According to DFT-r2SCAN, ThSnS₃ (space group P2₁/m) has an enthalpy of formation of -1.52 eV atom⁻¹.

According to DFT-HSE06, Zr₂WTiTe₈ (space group C2/m) (remark: doubtful: it includes the strain energy of another functional's geometry) has an enthalpy of formation of -0.66 eV atom⁻¹.

According to DFT-PBEsol, CsCuF₄ (space group P4/mmm) has an enthalpy of formation of -1.94 eV atom⁻¹.

At the optB88-vdW level, Ag₂AuSn₄ (space group C2/m) (remark: doubtful: it includes the strain energy of another functional's geometry) shows an enthalpy of formation of -0.01 eV atom⁻¹.

At the DFT-HSE06 level, Li₄Si₂S₅O (space group Cm) shows an enthalpy of formation of -1.27 eV atom⁻¹.

At the DFT-r2SCAN level, MgNiO₂ (space group Pmmm) (remark: doubtful: it includes the strain energy of another functional's geometry) shows an enthalpy of formation of -2.14 eV atom⁻¹.

According to DFT-PBEsol, Ti₄CoCu (space group P4/mmm) has an enthalpy of formation of -0.22 eV atom⁻¹.

According to DFT-r2SCAN, Li₂TaNbO₆ (space group Imm2) has an enthalpy of formation of -2.81 eV atom⁻¹.

At the DFT-PBEsol level, Cr₂AuN (space group Pmmn) (remark: not the ground state; doubtful) shows an enthalpy of formation of -0.28 eV atom⁻¹.

According to DFT-r2SCAN, MoCo₄Cu (space group I422) has an enthalpy of formation of 0.62 eV atom⁻¹.

At the MS1 level, Cs2IrF5 (space group P4/mmm) (remark: doubtful: it includes the strain energy of another functional's geometry) shows an enthalpy of formation of -2.05 eV atom⁻¹.

According to WC, Sc₆ZrSnO₂ (space group Cm) (remark: doubtful: it includes the strain energy of another functional's geometry) has an enthalpy of formation of -1.47 eV atom⁻¹.

At the vdW-DF2 level, Zr₅CrN₆ (space group C2/m) (remark: not the ground state; doubtful: it includes the strain energy of another functional's geometry) shows an enthalpy of formation of -1.40 eV atom⁻¹.

At the DFT-PBEsol level, MgTa₂O₆ (magnesium tantalate) (space group Cmmm) shows an enthalpy of formation of -2.91 eV atom⁻¹.

According to DFT-PBEsol, KCrS₂O₈ (space group P-3) has an enthalpy of formation of -1.76 eV atom⁻¹. Measurements on KCrS2O8 (phase not stated) find a formation enthalpy of -562 kcal/mol (298 K).

At the DFT-r2SCAN level, CaIrPd (space group Imma) shows an enthalpy of formation of -0.59 eV atom⁻¹.

According to AM05, MgAlBr₆ (space group Fm-3m) has an enthalpy of formation of -1.08 eV atom⁻¹.

According to PET-OMat-S (machine-learned potential), Ta4Pd (space group I4/m) has an enthalpy of formation of -0.10 eV atom⁻¹.

At the HSE06+D3(BJ) level, IrSnSe₄ (space group P2/m) shows an enthalpy of formation of -0.45 eV atom⁻¹.

At the MACE-MPA-0 (machine-learned potential) level, Mn₃Al₃SiGe₂ (space group Amm2) shows an enthalpy of formation of -0.22 eV atom⁻¹.

At the r2SCAN+rVV10 level, C₁₂H₁₀Cl₂ZnN₂O₄ (space group P-1) (remark: doubtful: it includes the strain energy of another functional's geometry) shows an enthalpy of formation of -0.46 eV atom⁻¹.

According to r2SCAN+rVV10, Ba₂BiNbO₆ (space group R3) has an enthalpy of formation of -2.70 eV atom⁻¹.

At the DFT-r2SCAN level, CrWTiHf₂N₅ (space group Imm2) (remark: doubtful: it includes the strain energy of another functional's geometry) shows an enthalpy of formation of -1.32 eV atom⁻¹.

At the DFT-PBEsol level, Pb₂AlTaO₆ (space group P4/mmm) shows an enthalpy of formation of -2.31 eV atom⁻¹.